rhombohedral In2Ga2AlSb5 (space group R3m), (11-20)-oriented surface, film thickness 9.0 Å | r²SCAN | γ_surf 0.5 J/m2
rutile SnO2 (space group P4_2/mnm), (001)-oriented surface, film thickness 8.0 Å | revPBE (remark: doubtful: it includes the strain energy of another functional's geometry) | γ_surf 1.7 J/m2
orthorhombic PtSn4 (space group Ccce), (001)-oriented surface, film thickness 6.4 Å | PBEsol | γ_surf 0.8 J/m2
FeB-type TiSi, (100)-oriented surface, film thickness 16.3 Å | PET-OMAD-S (machine-learned potential) | γ_surf 2.5 J/m2
rhombohedral Hf4C3N (space group R-3m), (11-20)-oriented surface, film thickness 4.9 Å | SevenNet-l3i5 (machine-learned potential) | γ_surf 3.2 J/m2
MgZn2-type HfAl2, (10-10)-oriented surface, film thickness 13.6 Å | PBEsol (remark: doubtful: it includes the strain energy of another functional's geometry) | γ_surf 1.9 J/m2
tetragonal BaSrO2 (space group P4/mmm), (110)-oriented surface, film thickness 5.4 Å | PET-OMAD-S (machine-learned potential) | γ_surf 0.4 J/m2
CuPt-ordered Ga2PAs, (11-20)-oriented surface, film thickness 3.9 Å | PBE | γ_surf 0.5 J/m2
hexagonal Ag3As (space group P6_3/mmc), (0001)-oriented surface, film thickness 9.6 Å | PW91 (remark: doubtful: it includes the strain energy of another functional's geometry) | γ_surf 0.6 J/m2
HfZrNbN3 (space group P3m1), (11-20) surface, 9.5 Å film | LDA (remark: doubtful: it includes the strain energy of another functional's geometry) | γ_surf 3.1 J/m2
monoclinic AgCu4Al5 (space group Cm), (010)-oriented surface, film thickness 8.2 Å | PBEsol+D3(BJ) (remark: doubtful: it includes the strain energy of another functional's geometry) | γ_surf 2.0 J/m2
cubic IrSi (space group P2_13), (001)-oriented surface, film thickness 9.5 Å | r²SCAN (remark: doubtful: it includes the strain energy of another functional's geometry) | γ_surf 1.4 J/m2
monoclinic Ta2W2Mo (space group Cm), (010)-oriented surface, film thickness 4.5 Å | PBEsol | γ_surf 3.1 J/m2
Mg3Zn2O5 (space group C2/m), (100) surface, 8.6 Å film | LDA (remark: doubtful: it includes the strain energy of another functional's geometry) | γ_surf 3.2 J/m2
NiAs-type NiTe (space group P63/mmc), (10-10) surface, 3.4 Å film | PBEsol | γ_surf 0.6 J/m2
TiGe2O6 (space group C2), (001) surface, 17.3 Å film | PBEsol | γ_surf 0.7 J/m2
Sb4S3Te3 (space group C2/m), (010) surface, 8.2 Å film | PET-OMat-S (machine-learned potential) | γ_surf 0.1 J/m2
orthorhombic InGaN2 (space group Pmc2_1), (010)-oriented surface, film thickness 5.8 Å | MACE-MPA-0+D3(BJ) (machine-learned potential) | γ_surf 1.6 J/m2
orthorhombic NiCuO4 (space group Imma), (110)-oriented surface, film thickness 6.0 Å | r²SCAN (remark: doubtful: it includes the strain energy of another functional's geometry) | γ_surf 1.0 J/m2
tetragonal PdNiGe (space group P4/nmm), (001)-oriented surface, film thickness 6.2 Å | PBEsol | γ_surf 1.3 J/m2
NaLaO2 (space group I41/amd), (001) surface, 11.4 Å film | MACE-MPA-0 (machine-learned potential) | γ_surf 0.5 J/m2
HfTiN2 (space group C2/m), (010) surface, 7.7 Å film | PBE (remark: doubtful: it includes the strain energy of another functional's geometry) | γ_surf 2.8 J/m2
chalcopyrite CuAlS2, (110)-oriented surface, film thickness 5.6 Å | r²SCAN | γ_surf 0.6 J/m2
monoclinic Co2Al5 (space group C2/m), (110)-oriented surface, film thickness 10.4 Å | PET-OMat-S (machine-learned potential) | γ_surf 1.7 J/m2
B1 LaSb, (110)-oriented surface, film thickness 11.4 Å | PBE (remark: doubtful: it includes the strain energy of another functional's geometry) | γ_surf 0.9 J/m2
orthorhombic PtPd3Ni2Si3 (space group Amm2), (010)-oriented surface, film thickness 5.3 Å | PBEsol | γ_surf 2.1 J/m2
TiN, (110)-oriented surface, film thickness 10.4 Å | PBEsol | γ_surf 3.0 J/m2
layered perovskite Sr2VO4, (001)-oriented surface, film thickness 6.3 Å | MACE-MPA-0 (machine-learned potential) | γ_surf 0.6 J/m2
VO2(R), (001)-oriented surface, film thickness 7.0 Å | PBEsol | γ_surf 1.4 J/m2
trigonal MgCdZnO3 (space group P3m1), (11-20)-oriented surface, film thickness 6.7 Å | MACE-MPA-0 (machine-learned potential) | γ_surf 0.8 J/m2
L12 Fe3Pt (space group Pm-3m), (111)-oriented surface, film thickness 8.5 Å | EAM (force field) | γ_surf 2.1 J/m2
δ-WN (space group P-6m2), (11-20) surface, 11.4 Å film | PET-OMAD-S (machine-learned potential) | γ_surf 1.9 J/m2